Simulation summary

GaPd2Sc2 (Immm, orthorhombic), neutral gallium on the palladium site, 30 atoms per supercell, pure elements as reference | DFT-HSE06 (remark: doubtful: it includes the strain energy of another functional's geometry) | defect formation energy 1.0 eV
Ba6Sr8Ni (R-3) | DFT-r2SCAN | density of states within about 0.4 eV of the Fermi level 1.282 states/eV per atom
AlOCl (Pca21, orthorhombic), 2D slab, 1 monolayer | r2SCAN+rVV10 | mean electron mass 0.51 electron masses
PdAl (P213), Mn substituting for Pd, 1 in 32 | DFT-PBEsol | density of states within about 0.4 eV of the Fermi level 0.261 states/eV per atom | spin polarisation near the Fermi level -14.90 % | net spin moment of the cell 3.377 μB | largest spin moment on one atom 3.125 μB